Calculated properties

DD-PBE0 on HSE06 geometries run on HfO2 [Pca21], Sc on Hf's site next to Si on Hf's site, charge 0, spin 1/2, about C1 symmetry, nucleus: Hf with 7 O at 2.05 to 2.37 Å, 3.57 Å from the atom with the most spin (remark: a lower, rearranged state exists; the electron may be partly the host's own) finished: N↑ − N↓ in the atom's Voronoi cell = -0.001 electrons